When a neutral missing niobium atom (v_Nb) (site 2 of 4) in Nb2AsP in C2 (36-atom cell) is calculated with r2SCAN meta-GGA, the average outward relaxation of the first-neighbor shell around the defect is -0.004 angstrom and the maximum host-atom displacement is 0.097 angstrom.

We ran r2SCAN meta-GGA on a neutral missing scandium atom (v_Sc) (next to 1 Sc, 3 Y and 12 Zn) in YSc3Zn8 in P3m1 (36-atom cell) and found that its average outward relaxation of the first-neighbor shell around the defect is -0.002 angstrom and its maximum host-atom displacement is 0.451 angstrom.

When a neutral sulfur-on-selenium antisite defect (S_Se) (site 2 of 7) in Ti2Pt2SSe7 in P3m1 (36-atom cell) is calculated with r2SCAN+D3(BJ), the average outward relaxation of the first-neighbor shell around the defect is -0.055 angstrom and the maximum host-atom displacement is 0.056 angstrom.

We ran r2SCAN meta-GGA on a neutral missing tantalum atom (v_Ta) (site 2 of 2) in Hf3Ta4C7 in C2/m (42-atom cell) and found that its average outward relaxation of the first-neighbor shell around the defect is 0.050 angstrom and its maximum host-atom displacement is 0.115 angstrom.

We ran r2SCAN meta-GGA on a neutral missing hafnium atom (v_Hf) (site 3 of 3) in Hf5TiC6 in P4/mmm (48-atom cell) and found that its average outward relaxation of the first-neighbor shell around the defect is 0.071 angstrom and its maximum host-atom displacement is 0.087 angstrom.

When a neutral missing strontium atom (v_Sr) in BaSr2CrF8 in P-1 (36-atom cell) is calculated with HSE06 hybrid DFT, the average outward relaxation of the first-neighbor shell around the defect is 0.425 angstrom and the maximum host-atom displacement is 1.558 angstrom.

We ran r2SCAN meta-GGA on a neutral missing lead atom (v_Pb) (site 1 of 3) in lead metasilicate (PbSiO3) in P2/c (60-atom cell) and found that its average outward relaxation of the first-neighbor shell around the defect is 0.085 angstrom and its maximum host-atom displacement is 0.638 angstrom.

We ran r2SCAN meta-GGA on a neutral Mo-on-Zr antisite in HfZrMoN3 in P63mc (48-atom cell) and found that its average outward relaxation of the first-neighbor shell around the defect is -0.052 angstrom and its maximum host-atom displacement is 0.062 angstrom.

When a neutral Zn vacancy in Ta2MoZn in P4/mmm (32-atom cell) is calculated with r2SCAN meta-GGA, the average outward relaxation of the first-neighbor shell around the defect is -0.032 angstrom and the maximum host-atom displacement is 0.064 angstrom.

When a neutral missing cobalt atom (v_Co) (next to 1 Co, 2 Fe, 7 Ni and 2 Pd) in Fe3Co3PdNi9 in Pm (32-atom cell) is calculated with r2SCAN meta-GGA, the average outward relaxation of the first-neighbor shell around the defect is -0.023 angstrom and the maximum host-atom displacement is 0.142 angstrom.

When a neutral iridium-on-silicon antisite defect (Ir_Si) (next to 1 Ir, 7 Ru and 6 Si) in Ru7IrSi8 in Fmmm (32-atom cell) is calculated with r2SCAN meta-GGA, the average outward relaxation of the first-neighbor shell around the defect is 0.024 angstrom and the maximum host-atom displacement is 0.087 angstrom.

When a neutral missing zinc atom (v_Zn) (5-fold site) in Ca2Cu4Zn3Al in P-4m2 (30-atom cell) is calculated with r2SCAN meta-GGA, the average outward relaxation of the first-neighbor shell around the defect is -0.143 angstrom and the maximum host-atom displacement is 0.255 angstrom.

When a neutral As vacancy (site 2 of 2) in Al7P5As2 in R3m (56-atom cell) is calculated with r2SCAN meta-GGA, the average outward relaxation of the first-neighbor shell around the defect is -0.211 angstrom and the maximum host-atom displacement is 0.314 angstrom.

We ran r2SCAN meta-GGA on a neutral missing iron atom (v_Fe) (site 1 of 6) in Fe14ZnGe in Cmmm (32-atom cell) and found that its average outward relaxation of the first-neighbor shell around the defect is -0.113 angstrom and its maximum host-atom displacement is 0.141 angstrom.

We ran r2SCAN meta-GGA on a neutral arsenic-on-palladium antisite defect (As_Pd) (site 3 of 3) in La2Pd4As3Te in P-4m2 (30-atom cell) and found that its average outward relaxation of the first-neighbor shell around the defect is 0.225 angstrom and its maximum host-atom displacement is 0.884 angstrom.

When a neutral missing indium atom (v_In) (6-fold site) in barium indate (Ba2In2O5) in Pmm2 (36-atom cell) is calculated with r2SCAN meta-GGA, the average outward relaxation of the first-neighbor shell around the defect is 0.078 angstrom and the maximum host-atom displacement is 0.152 angstrom.